Simulation summary

According to RPBE//r2SCAN+rVV10, the etch step (*Si)3Si• + SF6(g) → (*Si)3SiF + SF5(g) (the dangling bond taking F from SF6) on Si(111) with a full layer of F, one on each top Si atom (1.15 nm² supercell) (remark: not checked against measurements) has an adsorption energy before reaction (negative if bound) of 0.13 eV, a reaction energy (from the separated reactants to the separated products) of -1.64 eV, a reaction energy (from the separated reactants to the adsorbed products, before desorption) of -1.59 eV and a desorption energy of the gaseous product of -0.04 eV.
According to RPBE//r2SCAN+rVV10, the reaction Hf-O-H* + SiMe3(NMe2) → Hf-O-SiMe3* + HNMe2 (next cycle's ligand exchange; following O-H* + HfCl4 → O-HfCl3* + HCl and then O-HfCl3* + H2O → O-HfCl2(OH)* + HCl and then O-HfCl2(OH)* + H2O → O-HfCl(OH)2* + HCl and then O-HfCl(OH)2* + H2O → O-Hf(OH)3* + HCl; the grafted Hf is bonded to one O and one OH of the surface) on hydroxylated α-cristobalite SiO₂(101) with 4.9 single silanols per nm² (1.63 nm² supercell) (remark: not checked against measurements) has an adsorption energy before reaction (negative if bound) of 0.23 eV, a reaction energy (from the separated reactants to the separated products) of -0.66 eV, a reaction energy (from the separated reactants to the adsorbed products, before desorption) of -0.46 eV and a desorption energy of the gaseous product of -0.20 eV.